Calculated properties

BiMg₂O₂(PO₄) (Pnma) (for T = 300 K) was studied in DFT (r2SCAN), where its median mean free path of heat-carrying phonons equals 21 nm, its κ-weighted median phonon speed equals 2.5 km s⁻¹ and its thermal-conductivity-weighted median phonon lifetime equals 11 ps.